GeHI3 + HI → GeI4 + H2 (gas-phase protonolysis); PBE0-D3(BJ)//ωB97X-D3(BJ) (remark: the same calculation in ωB97M-V missed its lab check on activation energies); enthalpy of activation at 298 K (singlet pathway, from separated reactants): 153.0 kJ mol⁻¹
gas-phase protolysis Ni(CH2CHCH2)Cp + H2O2 → Ni(OOH)Cp + CH3CHCH2; ωB97M-V//ωB97X-D3(BJ) (remark: this method missed its lab check on activation energies; part of the path wasn't followed, so the barrier may be higher); enthalpy of activation at 298 K (singlet pathway, from separated reactants): 60.8 kJ mol⁻¹
gas-phase reaction Mo(cyclo[CH2CHCHCHCHCHCH])(CO)2 + Si(OH)(OSiH3)3 → MoH(OSi(OSiH3)3)(cyclo[CH2CHCHCHCHCHCH])(CO)2, second reactant: a molecular model of a lone silanol; surface modeled: silica; r2SCAN-D4//ωB97X-D3(BJ) (remark: not checked against measurements); enthalpy of activation at 298 K (singlet pathway, from separated reactants): -30.7 kJ mol⁻¹
gas-phase protolysis TaH3Cp2 + HI → TaH2Cp2I + H2; PW6B95-D3(BJ)//ωB97X-D3(BJ) (remark: the same calculation in ωB97M-V missed its lab check on activation energies); enthalpy of activation at 298 K (singlet pathway, from separated reactants): 33.3 kJ mol⁻¹
gas-phase ligand exchange Ir(acac)3 + AlH3 → IrH(acac)2 + AlH2(acac), acac: acetylacetonate; PBE0-D3(BJ)//ωB97X-D3(BJ) (remark: not checked against measurements; part of the path wasn't followed, so the barrier may be higher; a far lower saddle may exist); enthalpy of activation at 298 K (singlet pathway, from separated reactants): -59.7 kJ mol⁻¹
gas-phase abstraction from CoCl2 by SiCl3 to form CoCl and SiCl4; PW6B95-D3(BJ)//ωB97X-D3(BJ) (remark: the same calculation in ωB97M-V missed its lab check on activation energies; the saddle lies below the separated products); enthalpic barrier at 298 K from infinitely separated reactants along the triplet reaction path: -112.7 kJ mol⁻¹
the gas-phase protolysis InCp + CH3SH → In(CH3S) + CpH; PW6B95-D3(BJ)//ωB97X-D3(BJ) (remark: the same calculation in ωB97M-V missed its lab check on activation energies); enthalpy of activation at 298 K (singlet pathway, from separated reactants): 60.2 kJ mol⁻¹
the gas-phase insertion Ti(N(CH3)2)2Cl2 + SiCl2 → Ti(N(CH3)2)2(SiCl3)Cl; r2SCAN-D4//ωB97X-D3(BJ) (remark: the same calculation in ωB97M-V missed its lab check on activation energies); enthalpy of activation at 298 K (singlet pathway, from separated reactants): -46.8 kJ mol⁻¹
Al(CH3O)(CH3)Cl + CH3OH → Al(CH3O)2Cl + CH4 (gas-phase protonolysis); r2SCAN-D4//ωB97X-D3(BJ) (remark: the same calculation in ωB97M-V missed its lab check on activation energies); enthalpy of activation at 298 K (singlet pathway, from separated reactants): -32.1 kJ mol⁻¹
gas-phase ligand transfer Rh(hfacac)(CO)2 + Al(CH3)2Cl -> RhCl(CO)2 + Al(hfacac)(CH3)2, hfac: hexafluoroacetylacetonate; PW6B95-D3(BJ)//ωB97X-D3(BJ) (remark: not checked against measurements; the saddle lies below the separated products); enthalpy of activation at 298 K (singlet pathway, from separated reactants): -46.0 kJ mol⁻¹
gas-phase abstraction Cu(hfac)(vtms) + H → Cu(Si(CH2)(CH3)2(CHCH2))(hfac) + H2, hfac: hexafluoroacetylacetonate, vtms: vinyltrimethylsilane, SiC5H12; PBE0-D3(BJ)//ωB97X-D3(BJ) (remark: the same calculation in ωB97M-V missed its lab check on activation energies); enthalpy of the doublet transition state relative to the separated reactants at 298 K: 24.5 kJ mol⁻¹
homogeneous gas reaction in which MoF5 and SiH2I2 swap ligands to yield MoF4I and SiH2FI; r2SCAN-D4//ωB97X-D3(BJ) (remark: not checked against measurements); enthalpy of the doublet transition state relative to the separated reactants at 298 K: 5.3 kJ mol⁻¹
SiH2I2 + PH3 → PH2SiHI2 + H2 (gas-phase protonolysis); ωB97M-V//ωB97X-D3(BJ) (remark: this method missed its lab check on activation energies); enthalpy of activation at 298 K (singlet pathway, from separated reactants): 229.6 kJ mol⁻¹
silylation channel of the gas-phase MoF5 + SiH2Cl2 reaction leading to Mo(SiHCl2)F4 + HF; PW6B95-D3(BJ)//ωB97X-D3(BJ) (remark: not checked against measurements); enthalpy of the doublet transition state relative to the separated reactants at 298 K: 136.1 kJ mol⁻¹
Ga(CH3)2F + HF → Ga(CH3)F2 + CH4 (gas-phase protonolysis); PW6B95-D3(BJ)//ωB97X-D3(BJ) (remark: the same calculation in ωB97M-V missed its lab check on activation energies); enthalpy of activation at 298 K (singlet pathway, from separated reactants): 28.1 kJ mol⁻¹
gas-phase reaction Ir(hfac)(CO)2 + H2O → IrH(hfac)(OH)(CO)2, hfac: hexafluoroacetylacetonate; PW6B95-D3(BJ)//ωB97X-D3(BJ) (remark: the same calculation in ωB97M-V missed its lab check on activation energies); enthalpy of activation at 298 K (singlet pathway, from separated reactants): 163.0 kJ mol⁻¹